Computed values

| Compound | Space group | System | Method | Result | expt. |
|---|---|---|---|---|---|
| 3C-SiC | F-43m | biaxially strained by +1% in the (111) plane, cell otherwise fixed | CAM-B3LYP | calculated band gap 5.4 eV | unstrained SiC (β (cubic, diamond-type), F-43m): band gap = 2.2 eV |
| AsTe₃ | P4/mmm | - | r2SCAN | volume 29 Å³ per atom | - |